Simulation summary

| Formula | Symmetry | System | Method | Lowest optical phonon at the zone centre (negative if imaginary) [cm⁻¹] |
|---|---|---|---|---|
| orthorhombic InGaAlSb3 | Imm2 | +1% (100) biaxial strain | GGA-PBEsol | 41.50 |
| WHfCAl | R3m | on the lattice of WTiCAl | MACE-MPA-0 (machine-learned potential) | 127.5 |
| trigonal GaAlN2 | P3m1 | -1.5% (0001) biaxial strain | PET-MAD-S 1.6 (machine-learned potential) | 188.0 |
| Sc2Te3 | - | free-standing 2D crystal, +2% uniaxial strain along the shortest lattice vector | GGA-PBE | 44.23 |
| orthorhombic GeBi2SeTe3 | Imm2 | - | GGA-PBE | -66.47 |
| rhombohedral MgZnSeTe | R3m | - | PET-OMat-S (machine-learned potential) | 47.33 |
| tetragonal NiAg2 | I4/mmm | - | MACE-MPA-0 (machine-learned potential) | 93.61 |
| Pt3Te2 | - | free-standing 2D crystal, ε_biax = -1% in plane | PET-OMat-S (machine-learned potential) | 30.40 |
| trigonal ScCu2AlO4 | P-3m1 | - | r²SCAN | 62.02 |
| rhombohedral BaSrNb2O6 | R-3m | in the unit cell of BaSrTi2O6 | LDA | -68.97 |
| α-LiAlO2 | R-3m | [1-100] axis strained uniaxially by +2.4% | GGA-PBE | 198.9 |
| orthorhombic NbW | Cmmm | [010] axis strained uniaxially by -0.75% | optB88-vdW | 159.1 |
| trigonal InGaP2 | P3m1 | - | MACE-MPA-0 (machine-learned potential) | 68.75 |
| Zr2Ni | I4/mcm | at 4 GPa | GGA-PBEsol | 130.6 |
| SnGeTe2 | R-3m | +3.6% biaxial strain in the (0001) plane | MACE-MPA-0 (machine-learned potential) | -68.73 |
| tetragonal Ag6InAu | P4/mmm | - | PET-OMAD-S (machine-learned potential) | 69.51 |